Calculated properties

With HSE06@PBE, we obtain for Sn2SbNbO6 (Pmm2, #25) a computed smallest direct gap of 2.141 eV. Calculations on Zr2NiCo3 (R-3m, #166) with EAM (force field) yield a shear modulus (Hill average) of 64.36 GPa, a Young's modulus (Hill average) of 170.2 GPa, an elastic constant C11 of 254.3 GPa, an elastic constant C12 of 118.4 GPa, an elastic constant C13 of 108.3 GPa and an elastic constant C33 of 259.4 GPa. Calculations on Sc2AlN3 (P-3m1, #164) (+1.6% strain applied along the [0001] axis) with GW (G0W0 from PBE) yield a computed smallest direct gap of 2.828 eV. With vdW-DF-cx, we obtain for Re2FeCu (Pmm2, #25) (remark: doubtful: it includes the strain energy of another functional's geometry) a formation energy of 0.2 eV per atom. With GGA-PBEsol, we obtain for SnSi2Ge3 (P3m1, #156) (+1% (0001) biaxial strain) a lattice constant a of 4.089 Å, a lattice constant c of 9.916 Å, a density of 4.543 g/cm³, a mean distance to the nearest neighbour of 2.438 Å, a shortest distance from Ge to its first shell of neighbours of 2.386 Å and a longest distance from Ge to its first shell of neighbours of 2.643 Å. With GGA-PBE, we obtain for HfWO4 (Pmn21, #31) (-1.2% (001) biaxial strain) a volume of 12 Å³ per atom. Calculations on Mo6InS8 (R-3, #148) (-2.25% (0001) biaxial strain) with r²SCAN yield a volume of 18 Å³ per atom. Calculations on SnSi4CGe4 (R3m, #160) with GFN1-xTB (tight binding) yield a density of states within about 0.2 eV of the Fermi level of 0.115 states/eV per atom. Calculations on Ge2As2Te5 (P-3m1, #164) (+3% strain along [11-20], no Poisson relaxation) with GLLB-SC yield a mean electron effective mass of 0.10 electron masses. Calculations on RuCoNi2Si8 (R3m, #160) (2 GPa) with r²SCAN yield a density of states within about 0.4 eV of the Fermi level of 0.240 states/eV per atom. Calculations on NaScBi2As2 (Pmm2) with PET-OMat-S (machine-learned potential) yield a bulk modulus of 34 GPa. With r²SCAN, we obtain for LaRu2Si2 (I4/mmm, #139) (remark: doubtful: it includes the strain energy of another functional's geometry) a formation energy of -0.9 eV per atom.